First-principles data

formula, system, theory, remark, result
clean mixed-dimer InP(001)-(2×4) surface, "neutral Te atom on P's site, 2.77 nm² surface cell", RPBE//r2SCAN+rVV10, r2SCAN+rVV10 missed its lab check, segregation energy from the seventh atomic layer to the top atomic layer (negative if favourable) -0.99 eV; segregation energy from the seventh atomic layer to the third atomic layer (negative if favourable) -0.56 eV; segregation energy from the seventh atomic layer to the fifth atomic layer (negative if favourable) -0.16 eV
clean GaAs(001)-(2×4)β2, "neutral P atom on As's site, 2.55 nm² surface cell", ωB97M-V//r2SCAN+rVV10, r2SCAN+rVV10 missed its lab check, segregation energy from the seventh atomic layer to the top atomic layer (negative if favourable) 0.26 eV; segregation energy from the seventh atomic layer to the third atomic layer (a fourfold site) (negative if favourable) -0.07 eV; segregation energy from the seventh atomic layer to the third atomic layer (a threefold site next to one anion) (negative if favourable) 0.28 eV; segregation energy from the seventh atomic layer to the fifth atomic layer (negative if favourable) -0.03 eV